First-principles data

* SrFeCoSi2 in I-4m2, #119, (001)-plane biaxial strain: +1.5%: PET-OMat-S (machine-learned potential) average volume per atom 17.2 Å³ per atom
* Ti2VMoN2 in Imm2, #44, uniaxial strain ε = -1% along [001]: DFT-HSE06 theoretical energy band gap 0.00 eV
* β-InCl in Cmcm: DFT-HSE06 theoretical energy band gap 1.97 eV
* Na3AuTe2 in R-3c: DFT-r2SCAN ΔHf -0.90 eV/atom
* NiAgGaAl in F-43m: GAM average volume per atom 14.5 Å³ per atom
* Ca2LaTaSe6 in R-3, #148: DFT-r2SCAN (remark: doubtful) CBM effective mass 0.50 m_0
* Li2SnGeTe4 in Fmm2: PET-OMat-S (machine-learned potential) (remark: without LO-TO splitting) highest-frequency Γ mode without LO–TO splitting 313 cm^-1
* RbBeCl3 in Cmc2_1, #36, +2.4% axial strain along [001] at fixed cross-section: PET-OMat-S (machine-learned potential) strain energy 1.500 meV per atom, uniaxial stress (tension positive) 0.654 GPa